When chd* → cyclo[CH$_{2}$CHCHCHCHCH]* + H* on Ru(0001) with 2.9 PF$_{3}$ nm⁻² preadsorbed (1.02 nm² cell, chd: 1,3-cyclohexadiene) is calculated with rev-vdW-DF2, the carbon-hydrogen distance in the activated complex (bond being broken) is 1.42 angstrom, the TS imaginary mode frequency with a frozen slab (absolute value) is 651 1/cm, the transition-state net Bader charge of the adsorbate is -0.20 e and the E$_{ZPE}$(TS) − E$_{ZPE}$(IS) is -0.12 eV.

When the etch step (*O)2SiF2 + Cl(g) → (*O)SiClF2 + *O• (Cl• breaking the Si-O back bond, from the Si side) on amorphous SiO$_{2}$ (4.1 F nm⁻²) (bonded neighbors of one Si in the initial state: F (1.56 Å), F (1.58 Å), O (1.60 Å), O (1.61 Å), lateral cell area 1.45 nm²) is calculated with HSE06-D3(BJ)//r²SCAN+rVV10 with a ωB97M-V cluster correction (remark: r2SCAN+rVV10 missed its lab check on barriers; a lower path may exist; one patch of a glass that a learned potential made; one site of one small amorphous model; semilocal DFT tends to lower or remove radicals' barriers; the surface is metastable, as it has a lower form; without the halogen atom's spin-orbit coupling), the E$_{TS}$ relative to the separated reactants is 1.76 eV.

When S on N's site next to Sc on Al's site in wurtzite AlN (P63mc) (in its lowest form at each charge) is calculated with HSE06 (remark: not checked against measurements), the minimum eigenvalue of the elastic dipole tensor P(q = +1), electron chemical potential at the VBM (positive for a defect that expands the host) is 23.8 eV, the P$_{2}$ (principal elastic dipole components ordered P$_{1}$ ≤ P$_{2}$ ≤ P$_{3}$, positive = expansive), q = +1, E$_{F}$ = E$_{VBM}$ is 25.1 eV and the largest elastic dipole eigenvalue at charge +1, Fermi energy at the valence-band maximum (positive if the lattice expands) is 25.1 eV.

When the surface step NiCl$_{2}$* + H* → NiCl* + HCl* on the Ni/Si-terminated NiSi(111) surface at a preadsorbed H coverage of 2.6 nm⁻² (surface cell area 1.16 nm²) is calculated with r²SCAN+rVV10//rev-vdW-DF2 (remark: this method puts whole depositions too far uphill; the layer rearranges into a higher form than its reference, and a lower one may exist; it may split as it lands), the surface reaction energy ΔE, each adsorbate in its own cell is 1.19 eV.

When Ti$_{Ga}$-v$_{Ga}$ in monoclinic gallium oxide (charge +1, spin 1/2, on the Ga site with 4 O at a mean 1.84 Å and the Ga site with 4 O at a mean 1.84 Å, about C2 symmetry, nucleus: Ga with 4 O at 1.82 to 1.87 Å, 3.53 Å from the atom with the most spin, mean of 2 alike) is calculated with PBEsol on HSE06 geometries (remark: the ground state is unsure; may be spin-contaminated), the ⁶⁹Ga nuclear quadrupole coupling eQV_zz/h is -22.5 MHz and the N↑ − N↓ in the atom's Voronoi cell is 0.002 electrons.

We ran HSE06-D3(BJ)//r²SCAN+rVV10 on the etch step *Ta + *OH + HCl(g) → *Ta-Cl + H2O(g) (HCl turning OH into H2O) on amorphous Ta2O5 with 4.7 OH per nm² (1.27 nm² cell) (remark: not checked against measurements; one patch of a glass that a learned potential made; the surface is metastable, as it has a lower form) and found that its reactant adsorption energy before reaction (negative means binding) is -0.52 eV, its net reaction energy including product desorption, relative to the separated reactants is 0.66 eV, its reaction energy ΔE = E(separated products) − E(separated reactants), best site found is -0.57 eV and its reaction energy to the adsorbed products, referenced to the separated reactants, excluding desorption is -0.58 eV.

When the reaction In* + F* + Hdmae(g) → In(dmae)* + HF(g) (dmae = 2-dimethylaminoethoxide) at a top In atom (originally bonded to 6 F) on (01$\bar{1}$2)-oriented InF$_{3}$ surface (1.17 nm² surface cell) is calculated with HSE06-D3(BJ)//r²SCAN+rVV10 (remark: not checked against measurements), the reaction energy of the ligand's uptake is -0.80 eV.

We ran rev-vdW-DF2 on CH$_{3}$CHOH on the (110) surface of molybdenum precovered with 1.7 C$_{6}$H$_{6}$ species per nm² (surface cell area 1.75 nm²) (remark: this method missed its lab check on clean surfaces; the clean surface's cell may differ in width) and found that its E$_{ads}$ − E$_{ads}$(clean surface), positive if weaker is 0.26 eV.

We ran PBEsol on r²SCAN geometries on Ca migration by the vacancy mechanism in Ta2AlC (P63/mmc) (starting from Ca on Al's site and a vacancy of Al, whose lowest pair has Ca moved to Ta's site) (remark: the same calculation in r2SCAN missed its lab check; an upper bound; diffusion in real samples may be far faster) and found that its E$_{a}$ for diffusion, equilibrium c$_{v}$, vs. bulk Al is 3.82 eV.

When an O atom (bonded to 3 In and 1 Ga; 3.61 Å from the defect) at interstitial H (charge +1; as a hydroxyl; nearest metals Ga at 2.3 Å, Ga at 2.4 Å, In at 2.5 Å, Ga at 3.0 Å and In at 3.0 Å) in amorphous indium gallium oxide with an atomic In:Ga ratio of 1:2 is calculated with LAK on r²SCAN geometries (remark: such values missed their lab check; a learned potential made the glass), the C_Q(¹⁷O) is -1.34 MHz.

We ran collision-limit rate theory on CCSD(T)//ωB97X-D3(BJ) on the vapor-phase ligand metathesis of AlH(C$_{2}$H$_{5}$)(CH$_{3}$) with Zn(C$_{2}$H$_{5}$)$_{2}$ giving AlH(C$_{2}$H$_{5}$)$_{2}$ and Zn(C$_{2}$H$_{5}$)(CH$_{3}$) (remark: not checked against measurements; no saddle was found, and the real rate may be far lower) and found that its upper limit to log₁₀ k at 100 °C (high-pressure limit, k in cm³ molecule⁻¹ s⁻¹) is -10.0, its upper limit to log₁₀ k at 200 °C (high-pressure limit, k in cm³ molecule⁻¹ s⁻¹) is -9.9, its upper limit to log₁₀ k at 300 °C (high-pressure limit, k in cm³ molecule⁻¹ s⁻¹) is -9.9 and its upper limit to log₁₀ k at 400 °C (high-pressure limit, k in cm³ molecule⁻¹ s⁻¹) is -9.8.

We ran HSE06 on r²SCAN geometries on an O atom (neighbours Ga at 1.75 Å (which has 3 O), Zn at 1.89 Å (4 O), Zn at 1.91 Å (4 O); 3.47 Å from the defect) at an O vacancy (charge +2; the missing O was bonded to 2 Ga and 1 Zn; nearest metals Zn at 2.0 Å, Ga at 2.2 Å, Ga at 2.9 Å, Zn at 3.3 Å and Ga at 3.5 Å) in amorphous gallium zinc oxide with an atomic Ga:Zn ratio of 1:1 (remark: such values missed their lab check; a learned potential made the glass; the sign means little, as η is near 1) and found that its C_Q(¹⁷O) is -5.42 MHz and its electric field gradient asymmetry parameter is 1.

When Sb on Al's site in MgAl2O4 spinel (Fd-3m) is calculated with HSE06, the nearest-neighbour Sb–O distance, charge state 0 is 2.19 angstrom, the Sb off-site displacement, q = 0 is 0.01 angstrom, the nearest-neighbour Sb–O distance, charge state -2 is 2.24 angstrom, the Sb off-site displacement, q = -2 is 0.01 angstrom, the nearest-neighbour Sb–O distance, charge state -3 is 2.34 angstrom and the Sb off-site displacement, q = -3 is 0.07 angstrom.

When the vapor-phase ligand metathesis of MoOCl$_{4}$ with GeH$_{4}$ giving MoH(O)Cl$_{3}$ and GeH$_{3}$Cl is calculated with transition-state theory with Eckart tunneling on PBE0-D3(BJ)//ωB97X-D3(BJ) (remark: not checked against measurements), the log10 rate constant (cm3 molecule-1 s-1, 100 °C, high-P limit) is -25.4, the log10 rate constant (cm3 molecule-1 s-1, 200 °C, high-P limit) is -22.8, the log10 rate constant (cm3 molecule-1 s-1, 300 °C, high-P limit) is -21.0 and the log10 rate constant (cm3 molecule-1 s-1, 400 °C, high-P limit) is -19.8.

We ran HSE06 on Bi on Si's site next to interstitial N in diamond cubic Si (Fd-3m) (net spin 1 μB at charge +1 and 0 μB at charge 0) (remark: other motions may carry the capture; such barriers missed their lab check, and real ones can be far lower) and found that its Marcus barrier height for electron trapping at the defect with charge +1 is 0.13 eV.

We ran r²SCAN+rVV10 on monoclinic (P21/c) Hf0.25Zr0.75O2 with Ca on 6.25% of the cation sites and compensating vacancies on 3.12% of the O sites (stress-free, one quasi-random Zr23Hf7Ca2O62 cell) (remark: not checked against measurements) and found that its bulk modulus (Voigt–Reuss–Hill average) is 174 GPa and its isotropic aggregate shear modulus, (G$_{V}$ + G$_{R}$)/2 is 88 GPa.

When interstitial H next to interstitial H in cubic Y2O3 (Ia-3) (charge +1, spin 1/2, about C1 symmetry, nucleus: O with 4 Y at 2.26 to 2.33 Å and 1 H at 2.33 Å, 2.33 Å from the atom with the most spin) is calculated with HSE06 (remark: this charge is never the stable one), the net p-electron spin within the atom's projector augmented-wave sphere is 0.086 electrons.

When one impact of a neutral 75 eV Ar atom on bare W(110) (incident along the normal, aimed at a point 0.1 Å from the middle of the widest gap between the top atoms, on a line that passes 1.57 Å from W at the top and 1.73 Å from W at the top, slab at 0 K, depths below the host's highest atom, negative above it) is calculated with r²SCAN molecular dynamics (remark: one trajectory, not a mean), the projectile's kinetic energy 22.2 fs into the simulation is 45.47 eV, the projectile's kinetic energy 26.7 fs into the simulation is 41.72 eV, the projectile's kinetic energy 31.5 fs into the simulation is 7.11 eV, the projectile's kinetic energy 74.8 fs into the simulation is 3.58 eV, the projectile's kinetic energy 183.5 fs into the simulation is 3.07 eV and the projectile's kinetic energy 248.4 fs into the simulation is 3.68 eV.

When Al$_{Ge}$-Hf$_{Ge}$ in hexagonal germanium dioxide (charge 0, spin 1/2, about C1 symmetry, nucleus: Hf with 4 O at 1.91 to 2.03 Å, part of the defect, 2.03 Å from the atom with the most spin) is calculated with r²SCAN on HSE06 geometries (remark: HSE06, which gave the structure, may spread the hole too far; the isotropic part lacks core polarization), the isotropic hyperfine coupling constant of ¹⁷⁷Hf is -23.0 MHz and the axial part (A∥ − A$_{iso}$)/2 of the ¹⁷⁷Hf hyperfine tensor is 4.51 MHz.

We ran HSE06 on a Si dangling bond (backed by three O) with Al in place of the Si near the interface of SiO2 on Si0.75Ge0.25(110) strained to Si (4.3 angstroms inside the SiO$_{2}$ (amorphous) from interface 2) (remark: one site in one model) and found that its total spin magnetisation in charge state 0 is 0.00 μB, its d(Al–O), shortest bond of the Al atom, q = 0 is 1.655 angstrom and its IAO partial charge on Al (charge state 0) is 1.51 e.

When the Co$_{i}$ defect in 4H-silicon carbide (P6$_{3}$mc) (4H polytype, charge state +1, spin S = 2/2) is calculated with PBEsol, the distance between Co and its 3 nearest C neighbours is 2.09 angstrom, the Co–C stretching force constant for the 3 nearest C neighbors is 6.5 eV/Å², the distance between Co and its 3 nearest Si neighbours is 2.13 angstrom, the Co–Si stretching force constant for the 3 nearest Si neighbors is 11.2 eV/Å², the Co–C distance (4th to 6th nearest C atoms) is 2.32 angstrom and the bond-stretching force constant k between Co and its 4th through 6th closest C atoms is 0.8 eV/Å².

We ran rev-vdW-DF2 on the elementary step H$_{2}$O$_{2}$* → OOH* + H* on Ir(111) precovered with 1.9 cyclopentadienyl groups per nm² (surface cell area 1.61 nm²) (remark: this method missed its lab check on clean surfaces' barriers; the layer has a lower arrangement that the search missed; any barrier to entering the layer is left out) and found that its saddle-point energy with respect to the gaseous reactant is -0.29 eV.

We ran r²SCAN on an In atom (bonded to 5 O and 1 H; to 5 O without the defect; 2.08 Å from the defect) at interstitial H (charge -1; as H on metal; nearest metals In at 1.8 Å, In at 2.1 Å, In at 2.8 Å, Ga at 3.1 Å and In at 3.2 Å) in a-InGaZnO (In:Ga:Zn = 2:1:1) (remark: such values missed their lab check, which had only other elements; a learned potential made the glass; usually not the lowest form at this charge) and found that its indium-115 quadrupolar coupling C_Q is -128 MHz and its electric field gradient asymmetry parameter is 0.40.

We ran ωB97M-V/SMD//B3LYP-D4 on the first transition state in the aqueous oxidation of the Si-Si bond of SiF3-SiH2PH2 (a cluster model of phosphorus-doped silicon) by H2O2 (3 further explicit waters, etchant at 1 mol/L, multistep oxidation; at this point: Si-O forms) and found that its Wiberg index of the scissile Si–Si bond to the leaving group is 0.91, its IAO charge on the central Si atom is 1.65 e, its IAO-derived partial atomic charge on the Si being displaced is 0.32 e and its Si-O Wiberg bond order (forming bond) is 0.24.